Simulation summary

When an O atom (of a hydroxyl; neighbours Ga at 1.86 Å (which has 5 O), In at 2.17 Å (6 O); H at 1.035 Å; 1.03 Å from the defect) at interstitial H (charge +1; as a hydroxyl; nearest metals Ga at 2.3 Å, Zn at 2.6 Å, In at 2.8 Å, In at 2.9 Å and In at 3.0 Å) in InGaZnO4 in the amorphous phase (convolved with a 1 eV broadening function, energies calibrated on the observed peak of ZnO) is calculated with LAK with a full core hole on r²SCAN geometries (remark: not checked against measurements; a learned potential made the glass; includes a lasting rearrangement of the glass), the peak cross-section of the O K-edge absorption (1st of 2 peaks) is 0.73 Mb and the peak cross-section of the O K-edge absorption (2nd of 2 peaks) is 1.42 Mb.